Calculated properties

compound  space group  functional  result
monoclinic CaPt$_{3}$Ge$_{2}$  C2/m  r²SCAN  ΔE$_{f}$ -0.80 eV/atom
tetragonal Sc$_{2}$MgIr$_{4}$Ga  P4/mmm  r²SCAN  V$_{zz}$(Mg) 0.10 ×10²¹ V/m²; asymmetry parameter of the electric field gradient at Mg 0.00; magnitude of the Mg quadrupole coupling constant 0.460 MHz; maximum magnesium nuclear quadrupole resonance (NQR) frequency 0.138 MHz
orthorhombic Sr$_{2}$Pt$_{2}$Sn  Immm  r²SCAN  DOS at the Fermi level 0.53 per eV per atom
hexagonal Sr$_{2}$Mg$_{6}$Si$_{3}$  P$\bar{6}$2m  r²SCAN  mean Bader atomic volume of strontium 21.2 Å3; mean Bader atomic volume of magnesium 10.1 Å3; mean Bader atomic volume of silicon 50.1 Å3